DFT results

We ran r²SCAN on an O atom (bonded to 3 Ga; 3.71 Å from the defect) at interstitial H (charge -1; as a hydroxyl; nearest metals Ga at 2.4 Å, Zn at 2.5 Å, Zn at 2.7 Å, Ga at 3.2 Å and Ga at 3.2 Å) in amorphous oxide of Ga and Zn in the atomic ratio 2:1 (remark: not checked against measurements; a learned potential made the glass; metals trap two of the electrons; without the cell's charged background, about 0.2 eV higher per unit of positive charge; with the core hole its sign may differ) and found that its initial-state O 1s binding-energy shift (relative to its element's mean in the defect-free film) is 0.57 eV and its initial-state O 1s binding-energy shift (relative to the same atom without the defect) is -0.07 eV. When a defect pair of Ge on the Si site and the Li interstitial in α-quartz SiO2 (space group P3221, trigonal) (charge 0, spin 1/2, about C1 symmetry, nucleus: Ge with 4 O at 1.78 to 2.01 Å, part of the defect and with the most spin) is calculated with HSE06 (remark: this charge is never the stable one; the isotropic part lacks core polarization), the principal ⁷³Ge hyperfine value (smallest in size) is -809 MHz, the principal ⁷³Ge hyperfine value (middle in size) is -812 MHz and the principal ⁷³Ge hyperfine value (largest in size) is -849 MHz. When Be on the N site in hexagonal NbN (space group P-6m2, hexagonal) (Δμi ≤ 0 and vacancy E_f ≥ 0 as the only bounds on the rich limits, no limits from other compounds) is calculated with PBEsol on r2SCAN geometries (remark: not checked against measurements), the solution energy (Nb-rich, Be from bulk Be) is 3.28 eV and the solution energy (N-rich, Be from bulk Be) is 5.94 eV. When an O atom (neighbours Ga at 1.87 Å (which has 3 O), Zn at 1.92 Å (4 O), Zn at 2.02 Å (4 O), Zn at 2.17 Å (5 O); 3.15 Å from the defect) at an O vacancy holding one H (charge 0; as H on metal; the missing O was bonded to 2 Ga and 1 Zn; nearest metals Ga at 1.7 Å, Ga at 2.0 Å, Zn at 2.1 Å, Zn at 2.5 Å and Zn at 3.4 Å) in amorphous oxide of Ga and Zn in the atomic ratio 1:2 is calculated with HSE06 on r2SCAN geometries (remark: not checked against measurements; a learned potential made the glass; this form is never the stable one in HSE06), the isotropic ¹⁷O hyperfine coupling is -45.0 MHz, the principal ¹⁷O hyperfine value (smallest in size) is -36.1 MHz, the principal ¹⁷O hyperfine value (middle in size) is -36.4 MHz and the principal ¹⁷O hyperfine value (largest in size) is -62.5 MHz. We ran RPBE on rescaled r2SCAN geometries on one additional O atom incorporated in an amorphous Ta39Al14N47 matrix (one simulation cell, top saddle of the lowest-energy percolating diffusion path, with Ta at 2.01 Å, Ta at 2.04 Å and Al at 2.19 Å, ZPE neglected) (remark: not checked against measurements; a most stable site has a host atom moved to another place, and a lower one may have been missed; an unconverged hop may be higher; for H in metallic glasses such barriers are mostly above the measured ones; a learned potential made the glass) and found that its activation energy of diffusion is 2.07 eV. We ran RPBE on r2SCAN+rVV10 geometries on one Fe atom on free-standing graphene with a six-atom hole (one ring) whose 6 rim atoms each carry one H (remark: not checked against measurements; the top is a crossing of two electronic states; assumes that the spin changes freely) and found that its barrier to pass through the sheet from where it lands is 0.73 eV. When an O atom (bonded to 2 Ga and 1 Zn; 3.68 Å from the defect) at interstitial H (charge -1; as a hydroxyl; nearest metals Ga at 2.5 Å, Zn at 2.6 Å, Zn at 2.8 Å, Zn at 2.8 Å and Ga at 3.1 Å) in amorphous oxide of Ga and Zn in the atomic ratio 1:1 is calculated with LAK on r2SCAN geometries (remark: such values missed their lab check; a learned potential made the glass; metals trap two of the electrons; includes a lasting rearrangement of the glass), the quadrupole coupling C_Q of ¹⁷O is 4.71 MHz. When the exchange reaction MoOCl4(g) + GeH4(g) → MoH(O)Cl3(g) + GeH3Cl(g) is calculated with transition-state theory with Eckart tunneling on ωB97M-V//ωB97X-D3(BJ) (remark: not checked against measurements), the log10 of the rate constant in cm³ molecule⁻¹ s⁻¹ (100 °C, high-pressure limit) is -25.7, the log10 of the rate constant in cm³ molecule⁻¹ s⁻¹ (200 °C, high-pressure limit) is -23.0, the log10 of the rate constant in cm³ molecule⁻¹ s⁻¹ (300 °C, high-pressure limit) is -21.2 and the log10 of the rate constant in cm³ molecule⁻¹ s⁻¹ (400 °C, high-pressure limit) is -20.0. When the Co interstitial in cubic Dy2O3 is calculated with HSE06, the distance from the Co atom to its nearest neighbour, O (charge +3) is 2.00 Å, the distance from the Co atom to its nearest neighbour, O (charge +2) is 1.93 Å, the distance from the Co atom to its nearest neighbour, O (charge +1) is 2.25 Å and the distance from the Co atom to its nearest neighbour, O (charge -1) is 1.83 Å. We ran HSE06 on F on O's site next to Ti on Hf's site in HfZrO4 (space group Pc) (polar orthorhombic phase, Hf and Zr in alternate (001) planes, charge 0, spin 1/2, on the O site with 2 Hf and 1 Zr at a mean 2.11 Å, about C1 symmetry, nucleus: Zr with 7 O at 2.04 to 2.25 Å, 3.35 Å from the atom with the most spin) (remark: hardly checked against measurements for such a metal; the isotropic part lacks core polarization) and found that its axial ⁹¹Zr hyperfine coupling b (A∥ = a + 2b) is 0.29 MHz. We ran HSE06-D3(BJ)//r2SCAN+rVV10 on the ligand transfer F* + SiCl2(CH3)2 → Cl* + SiFCl(CH3)2, which hands Cl to a top Ga atom (originally bonded to 3 F and 2 O) on F-terminated β-Ga2O3(010) (11.6 F/nm²) (1.37 nm² supercell) (remark: r2SCAN+rVV10 missed its lab check on barriers; the surface is metastable, as it has a lower form) and found that its activation barrier (from the adsorbed state) is 0.17 eV, its transition-state energy (relative to the separated reactants) is -0.74 eV and its reverse barrier (from the adsorbed products) is 0.46 eV. We ran r2SCAN ΔSCF on r2SCAN+rVV10 geometries on an N atom (bonded to H and 2 C, and to Hf of the surface) of intact adsorbed HNEt2 on amorphous HfO2 surface at a coverage of 6.7 OH per nm² (adsorbed at a surface density of 0.84 × 10¹⁴ per cm²) (remark: not checked against measurements; one small patch, and a learned potential made the glass) and found that its core-level N 1s binding-energy shift (relative to N bonded to H and 2 C in gaseous HNEt2) is -0.13 eV, its initial-state part of the N 1s shift (relative to N bonded to H and 2 C in gaseous HNEt2) is 1.35 eV and its final-state (screening) part of the N 1s shift (relative to N bonded to H and 2 C in gaseous HNEt2) is -1.48 eV. We ran r2SCAN ΔSCF on r2SCAN+rVV10 geometries on a surface Mo atom (bonded to 10 Mo, and to I of the adsorbate; level with the adsorbate-free surface's top heavy atom; one of 9 alike) beside reacted SiI4 (split into Si (on Mo) and 4 × I (on Mo)) on adsorbate-free Mo (110) facet (adsorbed at a surface density of 0.89 × 10¹⁴ per cm²) (remark: its lab check passed, but had no case like this; other products may be lower) and found that its core-level Mo 3d5/2 binding energy (from the Fermi level, calibrated to one measured line) is 227.71 eV, its core-level Mo 3d5/2 binding-energy shift (relative to the substrate's own line) is -0.19 eV, its initial-state part of the Mo 3d5/2 shift (relative to the substrate's own line) is -0.10 eV and its final-state (screening) part of the Mo 3d5/2 shift (relative to the substrate's own line) is -0.09 eV. When the recoil ejection of OH from the surface of chlorinated α-Al2O3(0001), with 5.1 terminal Cl and 5.1 bridging OH per nm² (kick along the outward normal to the group OH as a whole, which has 3 O-Al bonds to the surface and whose O lies 2.63 Å below the highest atom, 1.37 nm² cell at 0 K, one trajectory after a recoil of 10.66 eV) is calculated with r2SCAN molecular dynamics, the largest displacement in the slab (as the OH comes clear) is 1.45 Å. We ran TASK on an O vacancy with added H near the interface of amorphous Al2O3 on SnO(001) (1.1 Å into the a-Al2O3 from interface 1) (remark: one site in one model; a metastable level in HSE06; the same calculation in HSE06 missed its lab check) and found that its transition level above valence band of SnO (0/-1) is 0.26 eV. We ran harmonic transition-state theory on optB88-vdW//rev-vdW-DF2 on H2O* dissociation to OH* and H* on Ir(211) with 1.6 preadsorbed methylcyclopentadienyl groups per nm² (supercell area of 1.82 nm²) (remark: the same calculation in rev-vdW-DF2 missed its lab check on clean surfaces' barriers) and found that its log10 of the forward rate constant in s⁻¹ (200 °C) is 8.1, its log10 of the forward rate constant in s⁻¹ (300 °C) is 8.9, its log10 of the forward rate constant in s⁻¹ (400 °C) is 9.5 and its log10 of the backward rate constant in s⁻¹ (300 °C, per site at unit coverages) is 2.4.